Computed values

| formula | case | method | remark | energy of the transition state relative to the neutral dangling bond alone, H2 in the gas and a hole at the valence edge of Si [eV] | energy of the final state relative to the neutral dangling bond alone, H2 in the gas and a hole at the valence edge of Si [eV] |
|---|---|---|---|---|---|
| Si DB with three O nearest neighbours near the Si(001)/SiO$_{2}$ interface (model #4) | 3.8 Å into the amorphous SiO2 from interface 1, total charge +1, reaction: Si-H + H on an anion → bare Si + H2 | r²SCAN | one path at one site in one model; the bonds that change differ from those named; the same calculation in HSE06 missed its lab check | -0.13 | -0.91 |